IrAl [Pm-3m], Cl trapped at a vacancy of Ir, Cl next to 8 Al and 1 Ir, including the vacancy's formation, Cl taken from HCl with release of H2, removed Ir referred to the pure element
functional: r²SCAN+rVV10 on rescaled r²SCAN geometries
remark: not checked against measurements; the real crystal is probably full of vacancies, unlike this ideal one
solution energy (without zero-point energy): 5.37 eV
solution energy (with zero-point energy from r2SCAN): 5.36 eV

an extra La atom in hydrogenated amorphous silicon carbonitride (SiCN:H) with 39% H, charge +3, Fermi level at mid-gap, mean over cells' lowest sites
functional: HSE06 on r²SCAN geometries
remark: not checked against measurements; the glass is a bond-switching model; the glass settled further in some cells
solution energy (against a free La atom): -2.01 eV